At the DFT-PBEsol level, TaAsO<sub>5</sub> (space group P4/nmm) shows a mean electronic relative permittivity of 4.413, a long-wavelength refractive index (mean over directions) of 2.101 and a birefringence (extraordinary less ordinary index) of 0.063.
According to HSE06+BSE, MgBe2SeS2 (space group Cc) has a refractive index at 589 nm with excitons of 2.427.
At the DFT-HSE06 level, ordered Sn<sub>0.4</sub>Si<sub>0.4</sub>Ge<sub>0.2</sub> (space group R3m) shows a volume of 26.2 Å³ per atom.
At the DFT-HSE06 level, K<sub>2</sub>AuBr<sub>2</sub>Cl<sub>2</sub> (space group Cmmm) (-1.5% biaxial strain in (001), no Poisson relaxation) shows a density of states within about 0.2 eV of the Fermi level of 0.399 states/eV per atom, an energy relative to the unstrained cell of 1.375 meV/atom and a mean in-plane stress, positive in tension of -0.528 GPa.